Calculated properties

HSE06 gives an O vacancy holding one H in amorphous Sn-Zn oxide (Sn:Zn = 1:1) (remark: a learned potential made the glass; not checked against measurements; only 4 of 12 sites gave a value) a standard deviation over sites of the lowest single-hop migration barrier for H moving between metal atoms, charge state +1 of 0.46 eV.

DD-PBE0 predicts that H interstitial in 5:1:3 (In:Ga:Zn) amorphous In-Ga-Zn oxide (remark: a learned potential made the glass; not checked against measurements) has a standard deviation across sites of the minimum activation energy for a single proton jump to another O, in the +1 charge state of 0.23 eV.

r2SCAN gives interstitial fluorine in amorphous indium gallium oxide (In:Ga = 2:1) (remark: a learned potential made the glass; not checked against measurements; a lower hop is often missed; one hop doesn't show how mobile it is) a σ(E_m,min) over sites, F single hop, q = -1 of 0.48 eV.

r2SCAN gives the F_O defect in a-Ga-Zn-O (Ga/Zn = 2/1) (remark: a learned potential made the glass; not checked against measurements; a lower hop is often missed; one hop doesn't show how mobile it is) a σ(E_m,min) over sites, F single hop, q = +1 of 0.36 eV.

DD-PBE0 gives the Cl_O defect in a-In-Zn-O (In/Zn = 1/2) (remark: a learned potential made the glass; not checked against measurements; a lower hop is often missed; one hop doesn't show how mobile it is) a σ(E_m,min) over sites, Cl single hop, q = +1 of 0.74 eV.

HISS gives F on O's site in amorphous In-Ga-Zn oxide (In:Ga:Zn = 1:4:1) (remark: a learned potential made the glass; not checked against measurements; a lower hop is often missed; one hop doesn't show how mobile it is) a σ(E_m,min) over sites, F single hop, q = +1 of 0.66 eV.

HSE06 (relaxed in HSE06) predicts that interstitial Cl in amorphous In-Ga-Zn oxide (In:Ga:Zn = 2:1:1) (remark: a learned potential made the glass; not checked against measurements; a lower hop is often missed; one hop doesn't show how mobile it is; the sites that gave a value needn't be typical) has a σ(E_m,min) over sites, Cl single hop, q = -1 of 0.51 eV.

HSE06 gives an O vacancy in amorphous In-Ti oxide (In:Ti = 5:1) (remark: a learned potential made the glass; not checked against measurements) a site-to-site standard deviation of the minimum single-hop vacancy migration barrier, q = +2 of 0.34 eV.

r2SCAN gives O vacancy in amorphous In–Ga–Zn–O with a cation ratio In:Ga:Zn of 1:3:2 (remark: a learned potential made the glass; not checked against measurements) a site-to-site standard deviation of the minimum single-hop vacancy migration barrier, q = +2 of 0.29 eV.

HSE06 gives H_i in amorphous InGaZnO₄ with a low mass density of 5.53 g/cm³ (remark: a learned potential made the glass; not checked against measurements; in r2SCAN it would probably ionise first at some sites) a standard deviation over sites of the lowest single-hop migration barrier for H moving between metal atoms, charge state -1 of 0.33 eV.

HSE06 (relaxed in HSE06) predicts that F_i in a-Ga₂O₃ (remark: a learned potential made the glass; not checked against measurements; a lower hop is often missed; one hop doesn't show how mobile it is) has a σ(E_m,min) over sites, F single hop, q = -1 of 0.46 eV.

r2SCAN predicts that O interstitial in 3:2:1 (In:Ga:Zn) amorphous In-Ga-Zn oxide (remark: a learned potential made the glass; not checked against measurements; it may sooner change its charge at most sites; a lower hop is often missed) has a standard deviation over sites of the lowest single-hop barrier (charge 0, the O-O bond passes to another pair of O) of 0.25 eV.

HISS predicts that substitutional hydrogen on an oxygen site, H_O, in amorphous indium tin zinc oxide (In:Sn:Zn = 1:1:1) (remark: a learned potential made the glass; not checked against measurements; in r2SCAN it would probably ionise first at some sites) has a std. dev. over sites of the lowest single-hop barrier, H from metal to hydroxyl, charge +1 of 0.33 eV and a standard deviation over sites of the lowest single-hop migration barrier for H moving between metal atoms, charge state +1 of 0.54 eV.